First-principles data

Crystal, System, Theory, Shortest bond from adsorbate N to surface Y [Å], "Shortest hydrogen bond (N-H···O, from the adsorbate's H to the acceptor) [Å]", Largest change in N-H bond length on adsorption [Å], Largest change in N-N bond length on adsorption [Å]
N2H4 adsorbed on bare bixbyite Y2O3(111), "coverage 0.52 per nm², intact", r²SCAN+rVV10, 2.65, 1.85, 0.031, 0.015